Calculated properties

compound; space group; method; result
Nb2VGe6; C222; r2SCAN; "average atomic basin volume of niobium from Bader analysis 14.4 Å³; average atomic basin volume of vanadium from Bader analysis 11.1 Å³; average atomic basin volume of germanium from Bader analysis 16.8 Å³"
CaIn3Sn; Cmcm; r2SCAN; "average atomic basin volume of calcium from Bader analysis 15.8 Å³; average atomic basin volume of indium from Bader analysis 28.0 Å³; average atomic basin volume of tin from Bader analysis 36.1 Å³"
Hf3Co; Imm2; r2SCAN; "average atomic basin volume of hafnium from Bader analysis 19.0 Å³; average atomic basin volume of cobalt from Bader analysis 20.0 Å³"
La2Ni2Zn; P4/mbm; r2SCAN; "average atomic basin volume of lanthanum from Bader analysis 22.5 Å³; average atomic basin volume of nickel from Bader analysis 19.0 Å³; average atomic basin volume of zinc from Bader analysis 22.8 Å³"
Pd7Te4; P2_12_12; r2SCAN; "average atomic basin volume of palladium from Bader analysis 18.1 Å³; average atomic basin volume of tellurium from Bader analysis 23.0 Å³"
ScHfAg; C2/m; r2SCAN; "average atomic basin volume of scandium from Bader analysis 12.6 Å³; average atomic basin volume of hafnium from Bader analysis 25.0 Å³; average atomic basin volume of silver from Bader analysis 24.8 Å³"
YZrPSe; R3m; r2SCAN; "average atomic basin volume of yttrium from Bader analysis 16.2 Å³; average atomic basin volume of zirconium from Bader analysis 14.4 Å³; average atomic basin volume of phosphorus from Bader analysis 26.1 Å³; average atomic basin volume of selenium from Bader analysis 29.2 Å³"
In3Te; P6_3/mmc; r2SCAN+rVV10; "average atomic basin volume of indium from Bader analysis 26.4 Å³; average atomic basin volume of tellurium from Bader analysis 35.4 Å³"
Ag2MnHCl6; Pnnm; r2SCAN+U; "average atomic basin volume of silver from Bader analysis 19.1 Å³; average atomic basin volume of manganese from Bader analysis 11.1 Å³; average atomic basin volume of hydrogen from Bader analysis 2.7 Å³; average atomic basin volume of chlorine from Bader analysis 27.7 Å³"
Nb2Fe3Ru; R-3m; r2SCAN; "average atomic basin volume of niobium from Bader analysis 14.9 Å³; average atomic basin volume of iron from Bader analysis 12.5 Å³; average atomic basin volume of ruthenium from Bader analysis 17.8 Å³"
Y2MnIr4Si3; P-4m2; r2SCAN; "average atomic basin volume of yttrium from Bader analysis 14.4 Å³; average atomic basin volume of manganese from Bader analysis 11.3 Å³; average atomic basin volume of iridium from Bader analysis 23.7 Å³; average atomic basin volume of silicon from Bader analysis 11.0 Å³"
BaMgCu2; R-3m; r2SCAN; "average atomic basin volume of barium from Bader analysis 32.2 Å³; average atomic basin volume of magnesium from Bader analysis 9.9 Å³; average atomic basin volume of copper from Bader analysis 28.6 Å³"
Rb2In2Sb2O; C2/m; r2SCAN+rVV10; "average atomic basin volume of rubidium from Bader analysis 28.1 Å³; average atomic basin volume of indium from Bader analysis 23.2 Å³; average atomic basin volume of antimony from Bader analysis 46.4 Å³; average atomic basin volume of oxygen from Bader analysis 18.5 Å³"
Na2PdPtO4; P2/m; r2SCAN; "average atomic basin volume of sodium from Bader analysis 8.0 Å³; average atomic basin volume of palladium from Bader analysis 17.6 Å³; average atomic basin volume of platinum from Bader analysis 12.6 Å³; average atomic basin volume of oxygen from Bader analysis 12.4 Å³"
TbAu3Al7; R-3c; r2SCAN; "average atomic basin volume of terbium from Bader analysis 17.3 Å³; average atomic basin volume of gold from Bader analysis 35.9 Å³; average atomic basin volume of aluminum from Bader analysis 10.2 Å³"
Ba5PdAu2O; Cmc2_1; r2SCAN; "average atomic basin volume of barium from Bader analysis 32.1 Å³; average atomic basin volume of palladium from Bader analysis 41.6 Å³; average atomic basin volume of gold from Bader analysis 46.5 Å³; average atomic basin volume of oxygen from Bader analysis 18.5 Å³"
TaVMo14; Cmmm; r2SCAN; "average atomic basin volume of tantalum from Bader analysis 14.9 Å³; average atomic basin volume of vanadium from Bader analysis 11.0 Å³; average atomic basin volume of molybdenum from Bader analysis 16.0 Å³"
CsHg2AuCl8; P-1; r2SCAN+rVV10; "average atomic basin volume of cesium from Bader analysis 39.5 Å³; average atomic basin volume of mercury from Bader analysis 24.9 Å³; average atomic basin volume of gold from Bader analysis 18.7 Å³; average atomic basin volume of chlorine from Bader analysis 30.9 Å³"
C24H26N4; P-1; r2SCAN+rVV10; "average atomic basin volume of carbon from Bader analysis 11.1 Å³; average atomic basin volume of hydrogen from Bader analysis 6.3 Å³; average atomic basin volume of nitrogen from Bader analysis 13.0 Å³"
Ti6Pd5Cu; Immm; r2SCAN; "average atomic basin volume of titanium from Bader analysis 10.9 Å³; average atomic basin volume of palladium from Bader analysis 20.2 Å³; average atomic basin volume of copper from Bader analysis 16.1 Å³"
CaIrP; I4_1md; r2SCAN; "average atomic basin volume of calcium from Bader analysis 12.7 Å³; average atomic basin volume of iridium from Bader analysis 24.9 Å³; average atomic basin volume of phosphorus from Bader analysis 19.8 Å³"
langbeinite K2Ni2(SO4)3; -; r2SCAN+U; "average atomic basin volume of potassium from Bader analysis 19.3 Å³; average atomic basin volume of nickel from Bader analysis 8.8 Å³; average atomic basin volume of sulfur from Bader analysis 3.4 Å³; average atomic basin volume of oxygen from Bader analysis 14.4 Å³"
Ag6Ga5Al; C2/m; r2SCAN; "average atomic basin volume of silver from Bader analysis 18.2 Å³; average atomic basin volume of gallium from Bader analysis 16.4 Å³; average atomic basin volume of aluminum from Bader analysis 12.2 Å³"
Ag2FeI4; I-42m; r2SCAN+U+rVV10; "average atomic basin volume of silver from Bader analysis 25.2 Å³; average atomic basin volume of iron from Bader analysis 16.1 Å³; average atomic basin volume of iodine from Bader analysis 45.8 Å³"
TbMn4Al8; I4/mmm; r2SCAN; "average atomic basin volume of terbium from Bader analysis 17.1 Å³; average atomic basin volume of manganese from Bader analysis 18.3 Å³; average atomic basin volume of aluminum from Bader analysis 13.9 Å³"
Hg3PuO2F6; Cmmm; r2SCAN+rVV10; "average atomic basin volume of mercury from Bader analysis 20.5 Å³; average atomic basin volume of plutonium from Bader analysis 15.1 Å³; average atomic basin volume of oxygen from Bader analysis 13.6 Å³; average atomic basin volume of fluorine from Bader analysis 13.1 Å³"
FeSn2; Fm-3m; r2SCAN; "average atomic basin volume of iron from Bader analysis 15.1 Å³; average atomic basin volume of tin from Bader analysis 25.1 Å³"
Sr2Pt4AuSn3; P-4m2; r2SCAN; "average atomic basin volume of strontium from Bader analysis 19.0 Å³; average atomic basin volume of platinum from Bader analysis 26.2 Å³; average atomic basin volume of gold from Bader analysis 23.1 Å³; average atomic basin volume of tin from Bader analysis 20.6 Å³"
YSc2N3; P-3m1; r2SCAN; "average atomic basin volume of yttrium from Bader analysis 12.3 Å³; average atomic basin volume of scandium from Bader analysis 9.0 Å³; average atomic basin volume of nitrogen from Bader analysis 14.8 Å³"
SrAu6Si2; P4/mmm; r2SCAN; "average atomic basin volume of strontium from Bader analysis 17.2 Å³; average atomic basin volume of gold from Bader analysis 20.5 Å³; average atomic basin volume of silicon from Bader analysis 15.1 Å³"
La2Mg4IrAu; Amm2; r2SCAN; "average atomic basin volume of lanthanum from Bader analysis 26.3 Å³; average atomic basin volume of magnesium from Bader analysis 12.4 Å³; average atomic basin volume of iridium from Bader analysis 45.9 Å³; average atomic basin volume of gold from Bader analysis 42.3 Å³"
TaAu3; P4/mmm; r2SCAN; "average atomic basin volume of tantalum from Bader analysis 14.2 Å³; average atomic basin volume of gold from Bader analysis 18.5 Å³"